First-principles data

hybrid DFT (HSE06) run on barium magnesium chloride (BaMgCl4) [I41/a, no. 88] finished: calculated energy gap = 6.77 eV
DFT (r2SCAN) run on potassium silver rhodium fluoride (K2AgRhF6) [Cc, no. 9] finished: calculated energy gap = 2.71 eV
hybrid DFT (HSE06) run on cesium thallium fluoride (CsTlF3) [C2/m, no. 12] finished: calculated energy gap = 3.44 eV
hybrid DFT (HSE06) run on calcium platinum iodide (Ca3PtI4) [P-3m1, no. 164] finished: calculated energy gap = 1.96 eV
DFT (PBE) run on Heusler TiMnCo2 finished: calculated energy gap = 0.00 eV
hybrid DFT (HSE06) run on BiRhSe2S [Pnma, no. 62] finished: calculated energy gap = 1.03 eV
r²SCAN+rVV10 run on 2H-LiTaS2 finished: calculated energy gap = 0.85 eV
hybrid DFT (HSE06) run on strontium lead copper oxide (SrPbCu2O4) [Imm2, no. 44] finished: calculated energy gap = 0.89 eV
DFT (r2SCAN) run on sodium tungsten oxide (NaW2O6) [Fm-3m, no. 225] finished: calculated energy gap = 0.00 eV
hybrid DFT (HSE06) run on PbMnTeO6 [P312, no. 149] finished: calculated energy gap = 2.56 eV
hybrid DFT (HSE06) run on potassium cobalt hydride (KCoH8) [I-4m2, no. 119] finished: calculated energy gap = 5.32 eV
DD-r²SCANH with spin-orbit coupling run on cesium aluminum oxide (Cs3AlO3) [P21/c, no. 14] finished: calculated energy gap = 5.58 eV
DFT (r2SCAN) run on HfNbIr2Si2 [Pmn21] finished: calculated energy gap = 0.00 eV
DFT (PBE) run on dilithium tetrachlorozincate (Li2ZnCl4) [I-4, no. 82] finished: calculated energy gap = 4.72 eV
hybrid DFT (HSE06) run on Tl3OI [Pnma, no. 62] finished: calculated energy gap = 0.83 eV
HSEsol run on Y2GeCl2 [Pmmn, no. 59] finished: calculated energy gap = 0.00 eV
r²SCAN+D3 run on ZrTiSe4 [P2/m] finished: calculated energy gap = 0.00 eV
hybrid DFT (HSE06) run on potassium copper sulfide (KCuS) [Pnma, no. 62] finished: calculated energy gap = 2.92 eV
hybrid DFT (HSE06) run on potassium palladium sulfide (K2Pd3S4) [Fddd, no. 70] finished: calculated energy gap = 2.23 eV
hybrid DFT (HSE06) run on CsAs4O6F [C2/m, no. 12] finished: calculated energy gap = 4.29 eV
r²SCAN+U run on lithium vanadium oxide (LiV2O5) [C2, no. 5] finished: calculated energy gap = 0.67 eV
hybrid DFT (HSE06) run on bismuth iridium sulfide (Bi3IrS6) [R3, no. 146] finished: calculated energy gap = 1.44 eV
hybrid DFT (HSE06) run on CsLuSe2 [P-6m2] finished: calculated energy gap = 2.38 eV
DFT (r2SCAN) run on potassium manganese oxide (KMn3O6) [Cmcm, no. 63] finished: calculated energy gap = 0.62 eV